First-principles data

- P grain-boundary diffusion in the (112̄1)[11̄00] symmetric tilt GB of HCP Ru: RPBE (remark: the same calculation in r2SCAN missed its lab check) activation energy including any defect formation (along [1-100]) 2.78 eV, activation energy including any defect formation (along [11-2-6]) 2.83 eV, activation energy in the easiest direction minus the bulk's -0.58 eV, activation energy in the easiest direction minus the bulk's, plus the segregation energy -1.68 eV
- P diffusion in bulk Ir: PBEsol (remark: the same calculation in r2SCAN missed its lab check) activation energy including any defect formation 2.59 eV
- intergranular diffusion of silicon along the Σ5(210)[001] symmetrical tilt boundary of bcc molybdenum: RPBE (remark: the same calculation in r2SCAN missed its lab check) activation energy including any defect formation (along [001]) 2.61 eV
- La diffusion in Rh (bulk): PBEsol (remark: the same calculation in r2SCAN missed its lab check) activation energy including any defect formation 3.06 eV